Calculated properties

When the neutral point defect v<sub>Sn</sub> (next to 3 S and 3 Se) in a sheet of PtSn<sub>2</sub>S<sub>4</sub>Se<sub>2</sub> (27-atom cell) is calculated with DFT (PBEsol) (remark: doubtful), the VBM depth below vacuum is 5.96 eV.

We ran HSE06 hybrid DFT on the (001) surface of In2ZrCl6 (C2/m) (11.5 Å film) and found that its VBM depth below vacuum is 7.17 eV.

We ran HSE06 hybrid DFT on a (10-11) slab of rhombohedral RuKO<sub>3</sub> (R-3m) (17.9 Å film) and found that its VBM depth below vacuum is 3.45 eV.

When the (11-20) surface of BaMnP2S8 (P-3) (8.7 Å film) is calculated with r2SCAN+rVV10 (remark: doubtful: the cell isn't fully relaxed), the VBM depth below vacuum is 5.91 eV.